DFT results

At the DFT-HSE06 level, tetragonal ZrRu2Zn (P4/mmm) shows a ΔE_f of -0.42 eV atom⁻¹. According to r²SCAN+rVV10, rhombohedral Ge3Bi2Se2Te4 (R3m) has a ΔE_f of -0.13 eV atom⁻¹. According to DFT-PBEsol, orthorhombic Hf3Cu2Ag (Cmm2) has a ΔE_f of -0.13 eV atom⁻¹. At the DFT-r2SCAN level, Y2NiP (Amm2) shows a ΔE_f of -1.07 eV atom⁻¹.